## a-SiO2 slab with 4.1 surface OH per nm², reaction C4H12NSi* + NH3 → C4H14N2Si + H* at a full inhibitor layer of bis(dimethylamino)dimethylsilane (bound by SiMe2(NMe2)2 + H* → SiC4H12N* + C2H7N; 2.1 per nm²), 10 Pa gas pressure, 1.45 nm² cell
transition-state theory on ωB97M-V//r2SCAN+rVV10 results
remark: r2SCAN+rVV10 missed its lab check on layers' densities and losses; one patch of a glass that a learned potential made; the slab has a lower form
Arrhenius activation energy of the reaction from the adsorbed state (250 °C): 1.18 eV
log10 of the rate constant of the reaction from the adsorbed state in s⁻¹ (250 °C): -0.4
log10 of the reverse rate constant in s⁻¹ (250 °C): 5.3
Arrhenius activation energy of desorption of the gaseous product (250 °C): 0.94 eV
log10 of the rate constant of desorption of the gaseous product in s⁻¹ (250 °C): 9.6
log10 of the reaction probability per collision (250 °C): -13.8

## amorphous Si3N4 film surface with NH2 and NH site densities of 4.3 and 4.3 nm⁻², respectively, reaction RuCpEt(CO)2 → RuC9H10O2* (in which the surface's Si-N bond parts; RuCpEt(CO)2 = dicarbonyl(cyclopentadienyl)(ethyl)ruthenium), 10 Pa gas pressure, 1.16 nm² cell
transition-state theory on ωB97M-V//r2SCAN+rVV10 results
remark: r2SCAN+rVV10 missed its lab check on sticking probabilities; its edge-sharing tetrahedra may be unusually reactive; one patch of a glass that a learned potential made; the slab has a lower form
Arrhenius activation energy of the reaction from the adsorbed state (250 °C): 1.28 eV
log10 of the rate constant of the reaction from the adsorbed state in s⁻¹ (250 °C): -1.3
log10 of the reverse rate constant in s⁻¹ (250 °C): 0.7
log10 of the forward rate per site in s⁻¹, ignoring the reverse reaction (250 °C): -7.5